DFT results

| formula | symmetry | system | theory | remark | result |
|---|---|---|---|---|---|
| TiIr | Pm-3m | - | DFT (r2SCAN) | - | ρ_calc 13.30 g/cm^3; cohesive energy per atom 6.75 eV per atom; DOS(EF) 0.962 per eV per atom |
| Ta3WCo8BeGa3 | Pm-3m | - | DFT (r2SCAN) | - | rigidity modulus 107 GPa; tensile modulus 276 GPa |
| cesium tungstate | Pnma | (111) face | r²SCAN+rVV10 | - | surface energy 0.34 J/m² |
| Ti7Mn2N9 | Fm-3m | - | DFT (r2SCAN) | the magnetic order is undecided | largest atom-resolved magnetic moment 3.60 μB; saturation magnetisation μ_0M_s 0.00 T; magnitude of the spin polarization at the Fermi level 0.00 %; magnetic energy difference ΔE = E_other − EFM (lowest-energy other order) -19 meV per magnetic atom |